| Crystal | Space group | System | Method | Remark | Result |
|---|---|---|---|---|---|
| Hf₂ZrNbO₈ | Pmm2, No. 25 | - | rSCAN | doubtful: it includes the strain energy of another functional's geometry | formation enthalpy -3.54 eV per atom |
| LiNbS₃ | R3c, No. 161 | pressurized to 16 GPa | DFT (PBEsol) | - | volume 15.5 Å³/atom |